* vacant O site in low-density amorphous InGaZnO4 (mass density 5.24 g/cm³), electron chemical potential at the CBM, ½O2 as the reservoir: HISS (remark: a learned potential made the glass; not checked against measurements) standard deviation over samples of the lowest formation energy among all sites, charge +2 0.32 eV, standard deviation over samples of the lowest formation energy among all sites, charge 0 0.17 eV
* H_i defect in amorphous Ga-Zn oxide, cation ratio Ga:Zn = 2:1, electron chemical potential at the CBM, ½H2 as the reservoir: HSE06 (relaxed in HSE06) (remark: a learned potential made the glass; not checked against measurements) standard deviation over samples of the lowest formation energy among all sites, charge +1 0.15 eV, standard deviation among samples of the energy of formation at the energetically most favourable site for charge -1, considering only hydridic H at charge -1 0.33 eV
* O-site vacancy in amorphous quaternary In–Ga–Zn–O, In:Ga:Zn = 1:1:4, electron chemical potential at the CBM, ½O2 as the reservoir: DFT-r2SCAN (remark: a learned potential made the glass; not checked against measurements) standard deviation over samples of the lowest formation energy among all sites, charge +2 0.13 eV, standard deviation over samples of the lowest formation energy among all sites, charge 0 0.20 eV
* O-site vacancy in amorphous quaternary In–Ga–Zn–O, In:Ga:Zn = 2:1:3, electron chemical potential at the CBM, ½O2 as the reservoir: DFT-r2SCAN (remark: a learned potential made the glass; not checked against measurements) standard deviation over samples of the lowest formation energy among all sites, charge +2 0.26 eV, standard deviation over samples of the lowest formation energy among all sites, charge 0 0.19 eV
* an O vacancy in amorphous In-Zn oxide (In:Zn = 5:1), Fermi level at the conduction band minimum, against ½O2: DFT-HSE06 (remark: a learned potential made the glass; not checked against measurements) standard deviation over samples of the lowest formation energy among all sites, charge +2 0.16 eV, standard deviation over samples of the lowest formation energy among all sites, charge 0 0.28 eV
* O-site vacancy in 1:2 Ga:Zn amorphous oxide (cation atomic ratio), electron chemical potential at the CBM, ½O2 as the reservoir: DD-PBE0 (remark: a learned potential made the glass; not checked against measurements) standard deviation over samples of the lowest formation energy among all sites, charge +2 0.33 eV, standard deviation over samples of the lowest formation energy among all sites, charge 0 0.11 eV
* H_i in a-In-Ga-Zn-O (In:Ga:Zn = 10:1:1), electron chemical potential at the CBM, ½H2 as the reservoir: DD-PBE0 (remark: a learned potential made the glass; not checked against measurements) standard deviation over samples of the lowest formation energy among all sites, charge +1 0.11 eV, standard deviation among samples of the energy of formation at the energetically most favourable site for charge -1, considering only hydridic H at charge -1 0.18 eV
* H_i in a-In-Ga-Zn-O (In:Ga:Zn = 2:3:1), electron chemical potential at the CBM, ½H2 as the reservoir: HSE06 (relaxed in HSE06) (remark: a learned potential made the glass; not checked against measurements) standard deviation over samples of the lowest formation energy among all sites, charge +1 0.19 eV, standard deviation among samples of the energy of formation at the energetically most favourable site for charge -1, considering only hydridic H at charge -1 0.19 eV
* O-site vacancy in amorphous quaternary In–Ga–Zn–O, In:Ga:Zn = 3:2:1, electron chemical potential at the CBM, ½O2 as the reservoir: DD-PBE0 (remark: a learned potential made the glass; not checked against measurements) standard deviation over samples of the lowest formation energy among all sites, charge +2 0.24 eV, standard deviation over samples of the lowest formation energy among all sites, charge 0 0.36 eV
* O-site vacancy in 2:1 In:Zn amorphous oxide (cation atomic ratio), electron chemical potential at the CBM, ½O2 as the reservoir: DFT-HSE06 (remark: a learned potential made the glass; not checked against measurements) standard deviation over samples of the lowest formation energy among all sites, charge +2 0.18 eV, standard deviation over samples of the lowest formation energy among all sites, charge 0 0.18 eV
* H_i defect in amorphous In-Zn oxide, cation ratio In:Zn = 1:1, electron chemical potential at the CBM, ½H2 as the reservoir: HISS (remark: a learned potential made the glass; not checked against measurements) standard deviation over samples of the lowest formation energy among all sites, charge +1 0.15 eV, standard deviation among samples of the energy of formation at the energetically most favourable site for charge -1, considering only hydridic H at charge -1 0.18 eV
* O-site vacancy in amorphous quaternary In–Ga–Zn–O, In:Ga:Zn = 5:1:3, electron chemical potential at the CBM, ½O2 as the reservoir: HSE06 (relaxed in HSE06) (remark: a learned potential made the glass; not checked against measurements) standard deviation over samples of the lowest formation energy among all sites, charge +2 0.11 eV, standard deviation over samples of the lowest formation energy among all sites, charge 0 0.19 eV
* H_i in a-In-Ga-Zn-O (In:Ga:Zn = 2:1:2), electron chemical potential at the CBM, ½H2 as the reservoir: DD-PBE0 (remark: a learned potential made the glass; not checked against measurements) standard deviation over samples of the lowest formation energy among all sites, charge +1 0.15 eV, standard deviation among samples of the energy of formation at the energetically most favourable site for charge -1, considering only hydridic H at charge -1 0.17 eV
* H_i defect in amorphous In-Zn oxide, cation ratio In:Zn = 1:2, electron chemical potential at the CBM, ½H2 as the reservoir: DFT-HSE06 (remark: a learned potential made the glass; not checked against measurements) standard deviation over samples of the lowest formation energy among all sites, charge +1 0.14 eV, standard deviation among samples of the energy of formation at the energetically most favourable site for charge -1, considering only hydridic H at charge -1 0.12 eV
* O-site vacancy in the amorphous phase of In2O3, electron chemical potential at the CBM, ½O2 as the reservoir: HSE06 (relaxed in HSE06) (remark: a learned potential made the glass; not checked against measurements) standard deviation over samples of the lowest formation energy among all sites, charge +2 0.17 eV, standard deviation over samples of the lowest formation energy among all sites, charge 0 0.19 eV
* an O vacancy in amorphous Ga2O3, Fermi level at the conduction band minimum, against ½O2: DD-PBE0 (remark: a learned potential made the glass; not checked against measurements) standard deviation over samples of the lowest formation energy among all sites, charge +2 0.40 eV, standard deviation over samples of the lowest formation energy among all sites, charge 0 0.17 eV
* an O vacancy in amorphous In-Ga oxide (In:Ga = 1:5), Fermi level at the conduction band minimum, against ½O2: DFT-r2SCAN (remark: a learned potential made the glass; not checked against measurements) standard deviation over samples of the lowest formation energy among all sites, charge +2 0.16 eV, standard deviation over samples of the lowest formation energy among all sites, charge 0 0.20 eV
* O-site vacancy in 5:1 Ga:Zn amorphous oxide (cation atomic ratio), electron chemical potential at the CBM, ½O2 as the reservoir: DFT-r2SCAN (remark: a learned potential made the glass; not checked against measurements) standard deviation over samples of the lowest formation energy among all sites, charge +2 0.24 eV, standard deviation over samples of the lowest formation energy among all sites, charge 0 0.19 eV
* H_i defect in amorphous In-Ga oxide, cation ratio In:Ga = 1:2, electron chemical potential at the CBM, ½H2 as the reservoir: HISS (remark: a learned potential made the glass; not checked against measurements) standard deviation over samples of the lowest formation energy among all sites, charge +1 0.20 eV, standard deviation among samples of the energy of formation at the energetically most favourable site for charge -1, considering only hydridic H at charge -1 0.12 eV
* O-site vacancy in amorphous quaternary In–Ga–Zn–O, In:Ga:Zn = 1:2:1, electron chemical potential at the CBM, ½O2 as the reservoir: DFT-HSE06 (remark: a learned potential made the glass; not checked against measurements) standard deviation over samples of the lowest formation energy among all sites, charge +2 0.29 eV, standard deviation over samples of the lowest formation energy among all sites, charge 0 0.13 eV
* O-site vacancy in amorphous quaternary In–Ga–Zn–O, In:Ga:Zn = 5:1:6, electron chemical potential at the CBM, ½O2 as the reservoir: HISS (remark: a learned potential made the glass; not checked against measurements) standard deviation over samples of the lowest formation energy among all sites, charge +2 0.40 eV, standard deviation over samples of the lowest formation energy among all sites, charge 0 0.27 eV
* interstitial H in amorphous In-Ga oxide (In:Ga = 1:1), Fermi level at the conduction band minimum, against ½H2: DFT-r2SCAN (remark: a learned potential made the glass; not checked against measurements) standard deviation over samples of the lowest formation energy among all sites, charge +1 0.11 eV, standard deviation among samples of the energy of formation at the energetically most favourable site for charge -1, considering only hydridic H at charge -1 0.17 eV